We ran OFR2 on In₂AuPd₅ [I4/mmm, No. 139] (remark: doubtful: it includes the strain energy of another functional's geometry) and found that its formation energy per atom is -0.4 eV atom⁻¹.

When LiSr2NS [P4/mmm] is calculated with PET-OMat-S (machine-learned potential), the lowest zone-centre optic mode frequency (negative when imaginary) is 36.43 1/cm.

When Au₂MgCa [P4/mmm, No. 123] (applied [100]–[001] shear of +3.6%) is calculated with DFT (r2SCAN), the lowest zone-centre optic mode frequency (negative when imaginary) is 58.79 1/cm.

When Al₃InSb₄ [Pmm2, No. 25] (-1.6% [100] uniaxial strain) is calculated with DFT (r2SCAN), the energy relative to the unstrained structure is 1.992 meV/atom and the uniaxial tensile stress (negative in compression) is -1.306 GPa.

We ran r2SCAN+SOC on Sn₂Mg [P6̄2m, No. 189] and found that its formation energy per atom is 0.1 eV atom⁻¹.

When TaCuPtPd [I-4m2] is calculated with SevenNet-0 (machine-learned potential) (remark: without LO-TO splitting), the maximum zone-center phonon frequency (no LO-TO splitting) is 193 1/cm.

When Zn₄AgInSc₆ [I4/mmm, No. 139] is calculated with DFT (r2SCAN) (remark: without LO-TO splitting), the maximum zone-center phonon frequency (no LO-TO splitting) is 247 1/cm.

When GePb₂Te₃ [P3̄m1, No. 164] is calculated with DFT (r2SCAN) (remark: without LO-TO splitting), the maximum zone-center phonon frequency (no LO-TO splitting) is 139 1/cm.